{"formula": "monoclinic TcTl3Br7", "sg": "No. 8", "xc": "r2SCAN+rVV10", "energy of formation [eV per atom]": -0.8}
{"formula": "triclinic RhFeCa2O6", "sg": "No. 2", "xc": "r2SCAN+U", "nearest neighbours (Rh–O) [Å]": 1.94, "nearest neighbours (Fe–O) [Å]": 1.97, "nearest neighbours (Ca–O) [Å]": 2.29}
{"formula": "monoclinic ScMnCuSe3", "sg": "No. 11", "xc": "DFT (r2SCAN)", "hole mass (along b) [m_e]": 0.31, "hole mass (at 4° from c) [m_e]": 14}
{"formula": "orthorhombic InRuSc", "sg": "No. 63", "xc": "DFT (r2SCAN)", "permittivity at 633 nm (ε1)": 8.2, "permittivity at 633 nm (ε2)": 22}
{"formula": "cubic AgY5Se8", "sg": "No. 216", "xc": "r2SCAN+rVV10", "mean electron mass [electron masses]": 0.59}
{"formula": "monoclinic C7H5BrO2", "sg": "No. 14", "xc": "r2SCAN + spin-orbit coupling", "valence spin splitting [meV]": 0.00, "valence spin splitting coefficient α [eV Å]": 0.00, "conduction spin splitting [meV]": 0.00, "conduction spin splitting coefficient α [eV Å]": 0.00}
{"formula": "xieite (Cr2FeO4)", "xc": "r2SCAN+U", "largest spin moment within a sphere [μB]": 3.46, "best other order less best altermagnet [meV per magnetic atom]": -34}
{"formula": "orthorhombic IrCo2", "sg": "No. 62", "xc": "DFT (r2SCAN)", "resistivity times mean free path along worst axis [×10⁻¹⁶ Ω m²]": 8.55, "spin polarisation of current [%]": 3}
{"formula": "monoclinic Pd6RuNb2", "sg": "No. 12", "xc": "DFT (r2SCAN)", "plasma frequency [eV]": 3.34, "rms Fermi velocity [×10⁵ m/s]": 2.91, "resistivity times mean free path [×10⁻¹⁶ Ω m²]": 14.2, "lowest plasma frequency [eV]": 3.08, "highest plasma frequency [eV]": 3.55, "resistivity times mean free path along best axis [×10⁻¹⁶ Ω m²]": 12.6}
{"formula": "tetragonal ZnCoSrP", "sg": "No. 129", "xc": "r2SCAN+rVV10", "colour CIELAB (L*)": 78, "colour CIELAB (a*)": 5, "colour CIELAB (b*)": 4, "colour CIELAB (C*)": 7}
{"formula": "Cs2Er2HfTe6", "sg": "C2/m", "xc": "r2SCAN+rVV10 shifted to the HSE06 gap", "refractive index at long wavelengths": 2.60, "electronic permittivity": 6.78, "refractive index at 589 nm": 3.23, "birefringence at long wavelengths": 0.269, "birefringence at 589 nm": 0.808, "onset of direct absorption at 1 per μm [eV]": 2.14}
{"formula": "hexagonal Ga3IrNi2Ti3", "sg": "No. 189", "xc": "DFT (r2SCAN)", "Curie temperature [K]": 62, "mean field temperature [K]": 99, "Curie Weiss temperature [K]": 99, "magnon bandwidth [meV]": 171}
{"formula": "triclinic NaI·2H2O", "sg": "No. 2", "xc": "r2SCAN + spin-orbit coupling", "valence spin splitting [meV]": 0.00, "valence spin splitting coefficient α [eV Å]": 0.00, "conduction spin splitting [meV]": 0.00, "conduction spin splitting coefficient α [eV Å]": 0.00}
{"formula": "rhombohedral NiBO3", "sg": "No. 167", "xc": "r2SCAN+U", "states at the Fermi level [per eV per atom]": 0.20}
{"formula": "La3Pd8Au", "sg": "R3m", "xc": "DFT (r2SCAN)", "reflectance (450 nm) [%]": 51, "reflectance (550 nm) [%]": 53, "reflectance (633 nm) [%]": 52, "reflectance (650 nm) [%]": 53}
{"formula": "InF3", "sg": "Pnma", "xc": "DFT (r2SCAN)", "energy above hull [meV/atom]": 0.0, "cohesive energy [eV/atom]": 4.06, "density [g/cm³]": 4.61, "observed": "InF3 (R-3c): cohesive energy = 4.31 eV per atom (heats of formation); InF3 (hexagonal, R-3c): density = 4.39 g/cm³ (298 K)"}